Calculated properties

r²SCAN+rVV10 gives the (110) surface of ZnGaAl2 in P4/mmm a surface energy γ of 0.98 J m⁻².
DFT-r2SCAN gives the (110) facet of O26 Sn7 Ti6 in No. 15 a surface energy γ of 1.37 J m⁻².
DFT-r2SCAN predicts that the (001) facet of N5 Ti4 in No. 87 has a surface energy γ of 1.28 J m⁻².
Experiment gives SiC (hexagonal, P63mc) a mean surface energy of 3 J/m². DFT-r2SCAN predicts that the (0001) facet of 10H-silicon carbide in No. 156 (remark: may be polar) has a surface energy γ of 4.29 J m⁻².
DFT-r2SCAN predicts that the (010) facet of Al1 In1 O3 in No. 33 has a surface energy γ of 1.41 J m⁻².
DFT-r2SCAN predicts that the (101) facet of B2 O6 Sc1 Ti1 in No. 2 has a surface energy γ of 1.02 J m⁻².
DFT-r2SCAN gives the (110) facet of CaH2 (calcium hydride) in No. 136 a surface energy γ of 0.45 J m⁻².
DFT-r2SCAN gives the (10-11) surface of Zr5Al3C in P63/mcm a surface energy γ of 1.96 J m⁻².
DFT-r2SCAN predicts that the (103) surface of PaTa2B3O12 in I41/amd has a surface energy γ of 0.61 J m⁻².
DFT-r2SCAN predicts that the (211) surface of BaSr7Ga4Nb4O24 in P-43m (remark: perhaps lowered by a distortion) has a surface energy γ of 1.56 J m⁻².
DFT-r2SCAN predicts that the (103) facet of Ni8 Pt1 in No. 71 has a surface energy γ of 1.92 J m⁻².
r²SCAN+rVV10 predicts that the (103) facet of Hf1 N1 Ta2 in No. 71 has a surface energy γ of 2.43 J m⁻².
DFT-r2SCAN gives the (100) surface of K2TiMoN4 in Pca21 a surface energy γ of 1.55 J m⁻².
DFT-r2SCAN predicts that the (031) surface of Na6LaSb3 in Immm has a surface energy γ of 0.40 J m⁻².
DFT-r2SCAN predicts that the (110) facet of Ba1 Ge1 Mg1 N3 Na1 in No. 12 has a surface energy γ of 0.72 J m⁻².
DFT-r2SCAN predicts that the (110) facet of O6 Sc2 W1 in No. 136 has a surface energy γ of 0.94 J m⁻².
DFT-r2SCAN gives the (111) surface of PbTh3O8 in P4/nbm a surface energy γ of 1.12 J m⁻².
DFT-r2SCAN gives the (211) facet of ordered MgSn0.5Ge0.5Sb2 in No. 82 a surface energy γ of 0.56 J m⁻².
DFT-r2SCAN predicts that the (20-1) surface of CsTl3Sn4S6 in P21 has a surface energy γ of 0.20 J m⁻².
DFT-r2SCAN predicts that the (110) facet of Hf4 N4 Sc1 in No. 87 has a surface energy γ of 2.22 J m⁻².
r²SCAN+rVV10 gives the (10-12) surface of Hg2Sn in P-3m1 a surface energy γ of 0.41 J m⁻².
r²SCAN+rVV10 predicts that the (100) facet of ordered Ga0.25Al0.75Sb in No. 215 has a surface energy γ of 1.01 J m⁻².
DFT-r2SCAN predicts that the (100) facet of B3 La2 Lu1 O9 in No. 14 has a surface energy γ of 0.96 J m⁻².
DFT-r2SCAN predicts that the (30-1) facet of F4 Ga2 O1 in No. 14 has a surface energy γ of 0.74 J m⁻².
DFT-r2SCAN predicts that the (21-31) facet of Bi1 La6 Se7 in No. 146 has a surface energy γ of 0.61 J m⁻².
DFT-r2SCAN predicts that the (2-1-16) facet of Al2 Mg1 O6 Si1 in No. 146 has a surface energy γ of 1.85 J m⁻².
DFT-r2SCAN gives the (0001) facet of Ca1 O6 Si1 Te1 in No. 188 a surface energy γ of 1.14 J m⁻².
DFT-r2SCAN gives the (010) facet of Fe1 Ni1 Si2 in No. 4 a surface energy γ of 1.80 J m⁻².
DFT-PBEsol gives the (102) facet of As2 H1 La2 P3 Si2 in No. 4 a surface energy γ of 0.64 J m⁻².
DFT-r2SCAN gives the (0001) facet of Ba1 Ge2 Ni3 in No. 194 (spin polarisation off) a surface energy γ of 0.96 J m⁻².
DFT-r2SCAN gives the (201) facet of N3 Zr4 in No. 123 a surface energy γ of 1.80 J m⁻².
r²SCAN+rVV10 predicts that the (510) facet of ordered CdIn3SnAs0.5P4.5 in No. 5 has a surface energy γ of 0.82 J m⁻².